Crystal & Space group & System & Functional & Remark & Result \\
\hline
niobium disilicide & #180 & H interstitial adjacent to a Nb vacancy defect (H$_{i}$–Vac$_{Nb}$) & DFT-PBEsol & not checked against measurements & formation energy above that of the most favorable H site, at the Nb-rich extreme where the formation energy of a native defect falls to zero 4.24 eV; formation energy above that of the most favorable H site, at the Si-rich extreme where the formation energy of a native defect falls to zero 0.00 eV; E$_{f}$ − E$_{f}$,min for H sites at mid-range chemical potentials 2.06 eV \\
titanium monosilicide & #62 & H interstitial adjacent to a Ti vacancy defect (H$_{i}$–Vac$_{Ti}$) & RPBE & not checked against measurements & formation energy above that of the most favorable H site, at the Ti-rich extreme where the formation energy of a native defect falls to zero 4.00 eV; formation energy above that of the most favorable H site, at the Si-rich extreme where the formation energy of a native defect falls to zero 0.23 eV; E$_{f}$ − E$_{f}$,min for H sites at mid-range chemical potentials 1.83 eV \\